[LAK on r2SCAN geometries] a-InGaZnO (In:Ga:Zn = 2:2:1), O atom (bonded to 1 In and 2 Ga; 2.94 Å from the defect) at interstitial H (charge +1; as a hydroxyl; nearest metals Zn at 2.4 Å, Zn at 2.6 Å, In at 2.7 Å, In at 2.7 Å and In at 2.8 Å) (remark: such values missed their lab check; a learned potential made the glass): quadrupole coupling C_Q of ¹⁷O = 4.73 MHz
[a collision-limit estimate on CCSD(T)//PBE0-D3(BJ)] gas-phase reaction Sn(dmp)2 → Sn(dmp) + dmp, dmp: 3-dimethylaminopropyl (remark: not checked against measurements): log10 of an upper bound on the high-pressure rate constant in s⁻¹ (200 °C) = -8.0, log10 of an upper bound on the high-pressure rate constant in s⁻¹ (300 °C) = -2.8, log10 of an upper bound on the high-pressure rate constant in s⁻¹ (400 °C) = 0.8
[ωB97M-V/SMD//B3LYP-D4] the aqueous cleavage of the Si-Cl bond of SiH(SiH3)2-Cl (a cluster model of silicon after a halogen's etch) by F⁻, 3 further explicit waters, etchant at 1 mol/L, associative path (remark: this method missed its lab check; rough, as its top isn't a saddle): Gibbs energy barrier at 25 °C (largest rise from the reactants or any minimum reached first) = 31.2 kJ/mol, log10 of the Eyring rate per bond in s⁻¹ (25 °C, 1 mol/L of etchant) = 7.3
[PBEsol on HSE06 geometries] Al2O3 on SiO2 (both amorphous), model's 35 Si atoms bonded to four O in the amorphous SiO2 in a stack (remark: atoms' shifts narrowly missed their lab check; one small model of the interface; the frozen core made Si's shifts 12% too large in test molecules): mean initial-state Si 2p binding-energy shift (relative to the mean line inside the amorphous SiO2) = -0.02 eV, lowest initial-state Si 2p binding-energy shift (relative to the mean line inside the amorphous SiO2) = -0.62 eV, highest initial-state Si 2p binding-energy shift (relative to the mean line inside the amorphous SiO2) = 1.27 eV
[ωB97M-V//ωB97X-D3(BJ)] gas-phase dissociative electron attachment e⁻ + MoCp2Me → MoCpMe + Cp⁻ (remark: not checked against measurements): thermochemical threshold energy at 0 K = 2.41 eV
[optB88-vdW//rev-vdW-DF2] (110) facet of IrAl, Al/Ir-terminated, with adsorbed NO, cell cross-section 1.02 nm^2 (remark: not checked against measurements; lies above a mixture of thinner and denser layers in rev-vdW-DF2): mean adsorption energy per adsorbate (negative if bound) (8.8 per nm²) = -1.56 eV
[PBE0-D3(BJ)//ωB97X-D3(BJ)] the gas-phase dissociative ionization e⁻ + V(O)H3 → V(O)H2 + H⁺ + 2 e⁻ (remark: not checked against measurements): thermochemical threshold energy at 0 K = 15.59 eV
[scalar-relativistic r2SCAN] Be–N pair (neutral atoms, isolated), lowest-energy electronic solution found, interaction potential in units of the bare nucleus–nucleus Coulomb energy (remark: not checked against measurements): screening function (0.25 Å apart) = 0.291, screening function (0.3 Å apart) = 0.232, screening function (0.35 Å apart) = 0.186, screening function (0.4 Å apart) = 0.152, screening function (0.45 Å apart) = 0.127, screening function (0.5 Å apart) = 0.108
[PBEsol on r2SCAN geometries] Na interstitial in a-Si4O5N2, ensemble mean over amorphous models, lowest-energy site in each (remark: not checked against measurements; a learned potential made the glass; charge or spin leaves the guest in some cells): transition level above valence band (+1/0) = 2.76 eV
[ωB97M-V//PBE0-D3(BJ)] gas-phase reaction TiCp(OMe)3 + H2 → TiCpH(OMe)2 + MeOH (remark: not checked against measurements): reaction enthalpy at 298 K = 105.8 kJ/mol, Gibbs energy of reaction at 298 K and 1 bar = 95 kJ/mol, Gibbs energy of reaction at 500 K and 1 bar = 87 kJ/mol, Gibbs energy of reaction at 700 K and 1 bar = 80 kJ/mol
[DFT-r2SCAN] interstitial N segregated to the Al3Sc(111)/WC-structured TaN(0001) interface with Ta termination of the TaN, 1 solute per 0.87 nm², 1:4 surface unit cell match, twist angle 0°, TaN strain -1.6% and -1.6% (remark: not checked against measurements; an idealized interface, with no sites tried inside the TaN; the host has moments that may be an artifact; the conductor would break within itself first): free-surface segregation energy from an interstitial site in bulk Al3Sc (negative if bound) (solute on the TaN fracture surface) = -2.17 eV
[DFT-r2SCAN] CSi (P63mc), interstitial H atom at an edge-type threading dislocation (a-type), 4H stacking, [0001] line with b = 1/3⟨11-20⟩, glide on (1-100), lowest-energy reconstruction found for the core, single defect per 10.1 Å length of dislocation: distance from H to its nearest atom (in the bulk, charge +1) = 1.11 Å, Löwdin charge of H (in the bulk, charge +1) = 0.26 e